Calculated properties

At the DFT-r2SCAN level, Ag2AuNi5 [Fmm2] (remark: doubtful) shows a formation energy of 0.2 eV per atom.